Calculated properties

bare m-HfO2(001) surface, surface Hf atom (bonded to 5 O, and to S of the adsorbate; 0.8 Å below the adsorbate-free surface's top heavy atom) beside intact adsorbed EtSH, adsorbed at an areal density of 0.95/nm²
functional: r2SCAN on r2SCAN+rVV10 geometries
remark: the surface is metastable, as it has a lower form; at best metastable, as a reacted form is lower
Q_Bader of Hf (ground state): 2.57 e
QTAIM charge of Hf in the presence of the core hole, including the hole's charge: 2.66 e